Computed values

Within hybrid DFT (HSE06), an unsaturated bond on a Ga atom bonded to three N atoms, close to the interface of SiO2 on the polar faces of Al0.25Ga0.75N (0.6 Å into the Al0.25Ga0.75N from interface 1, the metal face, (0001), of Al0.25Ga0.75N against SiO2, total charge 0, reaction: among the atoms of Ga-H + HCl, a step that breaks Ga-O, Ga-H and Cl-H and forms Al-Cl and H-H) (remark: one path at one site in one model; an end point may not be fully relaxed; may include a change elsewhere in the stack; the path dips below its end; not checked against measurements) is found to have an E_FS − E_IS of -1.30 eV.